We ran r2SCAN+rVV10 on tricarbonyl(trimethylenemethane)ruthenium adsorbed on a full inhibitor layer of (dimethylamino)trimethylsilane (bound by SiMe3(NMe2) + H* → SiC3H9* + C2H7N; 3.1 per nm²), less one molecule per cell, on hydroxylated monoclinic HfO2(-111), with 2.3 terminal OH and 2.3 bridging OH per nm² (1.31 nm² cell) (remark: the reference layer relaxed to a lower form) and found that its shortest distance from the molecule's O to the surface's Hf is 2.49 Å, its Δz of the precursor's Ru from the undisturbed layer's top heavy atom, positive above it is 0.0 Å and its q_Bader of the adsorbed molecule is -0.01 e.